With HSE06 on r²SCAN geometries, we obtain for an O atom (bonded to 2 In, 1 Ga and 1 Zn; 3.35 Å from the defect) at an O vacancy (charge 0; the missing O was bonded to 1 In and 2 Ga; nearest metals In at 1.6 Å, Ga at 1.6 Å, Ga at 2.5 Å, Ga at 3.3 Å and Ga at 3.6 Å) in amorphous InGaZnO4 with a low mass density of 4.75 g cm⁻³ (remark: such values missed their lab check; a learned potential made the glass; includes a lasting rearrangement of the glass) a ¹⁷O NMR quadrupolar coupling parameter C_Q of 2.79 MHz.